DFT results

An O atom (bonded to 2 Ga and 1 Zn at 1.81 to 1.94 Å) (the lower in coupling of 2 such) in amorphous In-Ga-Zn-O (In:Ga:Zn = 1:4:1) (no defects, quench #4) was studied in LAK on r2SCAN geometries (remark: such values missed their lab check; a learned potential made the glass), where its ¹⁷O quadrupole coupling constant (C_Q) equals 4.42 MHz.

An O atom (bonded to 2 Ga and 1 Zn; 2.56 Å from the defect) at interstitial H (charge -1; as H on metal; nearest metals Zn at 1.7 Å, Zn at 1.8 Å, Ga at 3.1 Å, Zn at 3.1 Å and Ga at 3.2 Å) in amorphous In-Ga-Zn-O (In:Ga:Zn = 3:2:1) was studied in LAK on r2SCAN geometries (remark: such values missed their lab check; a learned potential made the glass; usually not the lowest form at this charge), where its ¹⁷O quadrupole coupling constant (C_Q) equals 5.25 MHz.

Within LAK on r2SCAN geometries, an O atom (bonded to 2 In and 2 Zn at 1.88 to 2.26 Å) in amorphous indium zinc oxide with an atomic In:Zn ratio of 1:1 (no defects, quench #7) (remark: such values missed their lab check; a learned potential made the glass) is found to have a ¹⁷O quadrupole coupling constant (C_Q) of 2.12 MHz.

Within r²SCAN, an O atom (bonded to 2 In and 1 Zn; to 2 In and 2 Zn without the defect; 1.71 Å from the defect) at interstitial H (charge -1; as a hydroxyl; nearest metals Zn at 2.5 Å, Zn at 2.7 Å, In at 2.8 Å, Zn at 2.8 Å and In at 3.1 Å) in amorphous indium zinc oxide with an atomic In:Zn ratio of 1:2 (remark: such values missed their lab check; a learned potential made the glass; it may ionize in a larger cell; metals trap two of the electrons, and in HSE06 such forms are almost never as stable as charge +1; includes a lasting rearrangement of the glass) is found to have a ¹⁷O quadrupole coupling constant (C_Q) of 1.72 MHz and an electric field gradient asymmetry parameter of 0.52.

Within LAK on r2SCAN geometries, an O atom (bonded to 2 Ga and 2 Zn; 2.85 Å from the defect) at an O vacancy holding one H (charge +1; as H on metal; the missing O was bonded to 1 Ga and 2 Zn; nearest metals Ga at 1.7 Å, Zn at 2.0 Å, Zn at 2.2 Å, Zn at 2.9 Å and Zn at 3.8 Å) in amorphous gallium zinc oxide with an atomic Ga:Zn ratio of 1:1 (remark: such values missed their lab check; a learned potential made the glass) is found to have a ¹⁷O quadrupole coupling constant (C_Q) of 3.17 MHz.

Within r²SCAN, an O atom (bonded to 3 Ga; 2.72 Å from the defect) at an O vacancy (charge +2; the missing O was bonded to 2 Ga; nearest metals Ga at 2.5 Å, Ga at 2.9 Å, Ga at 3.2 Å, Ga at 3.4 Å and Ga at 3.6 Å) in a-Ga2O3 (remark: such values missed their lab check; a learned potential made the glass; includes a lasting rearrangement of the glass) is found to have a ¹⁷O quadrupole coupling constant (C_Q) of 6.99 MHz and an electric field gradient asymmetry parameter of 0.14.

Within HSE06 on r2SCAN geometries, an O atom (bonded to 1 In and 2 Ga; 3.11 Å from the defect) at interstitial H (charge -1; as H on metal; nearest metals Ga at 1.6 Å, In at 2.3 Å, In at 2.9 Å, In at 3.5 Å and In at 3.6 Å) in amorphous indium gallium oxide with an atomic In:Ga ratio of 2:1 (remark: such values missed their lab check; a learned potential made the glass; usually not the lowest form at this charge; includes a lasting rearrangement of the glass) is found to have a ¹⁷O quadrupole coupling constant (C_Q) of 4.57 MHz.

Within r²SCAN, an O atom (bonded to 3 Ga; 2.38 Å from the defect) at an O vacancy (charge +2; the missing O was bonded to 3 Ga; nearest metals Ga at 1.9 Å, Ga at 2.6 Å, Ga at 2.8 Å, Ga at 3.0 Å and Ga at 3.0 Å) in amorphous gallium zinc oxide with an atomic Ga:Zn ratio of 5:1 (remark: such values missed their lab check; a learned potential made the glass; includes a lasting rearrangement of the glass) is found to have a ¹⁷O quadrupole coupling constant (C_Q) of 6.64 MHz and an electric field gradient asymmetry parameter of 0.21.